Compound & Symmetry & System & Method & Remark & Result & expt. \\
\hline
tetragonal ordered W0.75Mo0.25O3 & P4/mmm & - & HSE06@PBE & - & theoretical Eg (direct) 1.856 eV & - \\
trigonal Ta3Ti3C4 & P3m1 & - & r2SCAN meta-GGA & - & DOS within ~0.2 eV of EF 0.394 states/eV per atom; spin polarization near EF 9.97 %; largest on-site spin moment 0.510 Bohr magnetons & - \\
hexagonal MoNbSe4 & P-6m2 & - & PBEsol+SOC & - & theoretical E_gap 0.00 eV & - \\
tetragonal ErCoCuB2 & I-4m2 & - & DFT (PBEsol) & - & net magnetic moment μ 0.55 μ_B/atom & - \\
baddeleyite-type TaNO & - & -1.2% uniaxial strain along [001] & DFT (PBE) & doubtful & orientationally averaged effective hole mass (harmonic average) 1.193 m₀ & - \\
Ti2Ta2Ru5Al & Amm2 & -2% uniaxial strain along [001] & r2SCAN meta-GGA & - & E(ε) − E(0) 5.825 meV atom⁻¹; axial stress under uniaxial loading (tensile positive) -6.075 GPa & - \\
InGaAs2 & R-3m & - & DFT-LDA & without LO-TO splitting & highest optical phonon frequency at Γ 151 cm-1 & - \\
tetragonal zinc germanium diarsenide (ZnGeAs2) & P-4m2 & - & PET-OMAD-S (machine-learned potential) & - & E_f -0.11 eV/atom & ZnGeAs2 (I-42d): formation enthalpy -73.2 kJ/mol \\